Computed values

[r2SCAN] Bi₄As₂Se₃ in P3̄m1, no. 164, (0001) facet: specific surface energy = 0.04 J/m2
[r2SCAN] KGa(SO₄)₂ (potassium gallium sulfate) in C2/m, no. 12, (112̄) facet: specific surface energy = 0.37 J/m2
[r2SCAN] PtCu₆ intermetallic in R3̄m, no. 166, (101̄0) facet: specific surface energy = 1.71 J/m2
[r2SCAN+rVV10] BaAu₂Zn₂ intermetallic in I4/mmm, no. 139, (103) facet: specific surface energy = 0.86 J/m2